orthorhombic Mg2PtO4 (Imma); r2SCAN; effective mass of holes in the a direction 1.3 mₑ; mh* along c 1.5 mₑ; mh* along b 2.8 mₑ